- 1T-CrTe2: optB88-vdW wavenumber of the lowest-lying optical phonon at the Brillouin zone centre (negative if imaginary) 104.7 1/cm
- PbAl2GaMn2 (space group P4mm), on the lattice of Mn2GaAl2Ge: LDA calculated band gap 0.00 eV
- PdCoTe4 (space group P2/m): LDA (remark: without LO-TO splitting) highest-frequency Γ mode without LO–TO splitting 251 1/cm
- willemite-II Si3N4: GGA-PBEsol ΔE relative to P63/m 84.14 meV/atom